Calculated properties

| formula | space group | system | functional | result | experimental value |
|---|---|---|---|---|---|
| Li3CuZn2Ge2 | P-4m2 | - | Meep, on r2SCAN | ER of the wire-grid polarizer (WGP) at 365 nm 34.4 dB; TM transmittance of the wire-grid polarizer at 365 nm 70 % | - |
| yttrium heptatantalate | P-6c2 | temperature: 300 | Boltzmann equation in r2SCAN | r2SCAN average phonon linewidth-to-frequency ratio at 300 K 4.5 %; off-diagonal share of the lattice thermal conductivity at 300 K from r2SCAN Boltzmann transport 33.89 % | - |
| In3Se2S2 | C2/m | - | phonons alone in r2SCAN, at 300 K | electron λ_mfp (300 K, r2SCAN, any SOC correction applied) 4.4 nm; intrinsic (phonon-limited) resistivity ρ at 300 K 82.91 micro-ohm cm | - |
| Pt3SnO8 | R-3m | - | DFT-HSE06 | calculated band gap 3.69 eV | - |
| NbNiIr(210) | Pnma | non-spin-polarized | DFT-r2SCAN | WF 4.70 eV | - |
| antiperovskite Ca3BiN | Pm-3m | - | phonons at Γ and the response to a field (r2SCAN) | static dielectric constant ε_s (AMSET input) 24.1; effective polar-optical-phonon (POP) energy 35 meV | - |
| AlB2-type titanium diboride | P6/mmm | spin-orbit: if heavy | phonons alone in r2SCAN, at 300 K | phonon-limited electrical resistivity at 300 K (r2SCAN, including any spin-orbit correction) 6.69 micro-ohm cm; electron λ_mfp (300 K, r2SCAN, any SOC correction applied) 37.8 nm | - |
| NbVO4 | I41md | - | derived from displacements and Berry phases for the dielectric response (r2SCAN) | average frequency ω_avg of the polar lattice vibrations 74 cm⁻¹ | - |
| Tb5S7 | C2/m | - | r2SCAN+rVV10 | mass per unit volume 6.18 g/cm^3; energy relative to competing phases 6 meV atom⁻¹; DOS(E_F) 0.11 per eV per atom | - |
| V4WO9 | P-1 | - | r2SCAN+U | maximum local magnetic moment 1.51 μ_B; J_s 0.13 T; FM stabilisation energy against the most favourable competing order -34 meV per magnetic atom | - |
| CaAg5 | P6/mmm | - | DFT-r2SCAN | electrical resistivity of a square nanowire 8 nm wide at 300 K (r2SCAN) 12.2 micro-ohm cm | - |
| Be3MnSe4 | I-42m | - | DFT-r2SCAN | magnetic moment 0.00 μB per atom | - |
| SnGeSi2 | I212121 | - | DFT-r2SCAN | mass per unit volume 4.29 g/cm^3; energy relative to competing phases 66 meV atom⁻¹; cohesion energy 4.05 eV per atom | - |
| Ca2GaSiAs | P63/mmc | - | DFT-HSE06 | volume 24.7 A^3/atom | - |
| LiMnF3 | P3c1 | - | r2SCAN+U | volume 11.4 A^3/atom | - |
| purple plague (AuAl2) | - | - | DFT-r2SCAN | calculated band gap 0.00 eV | band gap 0 eV (a metal, no gap) |